PBEsol on HSE06 geometries predicts that rhodium replacing silicon in beta-SiC (3C polytype, charge -1, spin 1, about Cs symmetry, nucleus: Si with 4 C at 1.87 to 1.90 Å, 3.08 Å from the atom with the most spin, mean of 2 alike) (remark: the ground state is unsure) has a Voronoi atomic spin population ρ of 0.018 electrons. DD-PBE0 on HSE06 geometries predicts that a pair made of fluorine replacing oxygen and titanium replacing hafnium in monoclinic HfO2 (P2_1/c) (charge 0, spin 1/2, on the O site with 3 Hf at a mean 2.08 Å, about C1 symmetry, nucleus: Hf with 7 O at 2.05 to 2.26 Å, 3.57 Å from the atom with the most spin) has a Voronoi atomic spin population ρ of 0.001 electrons.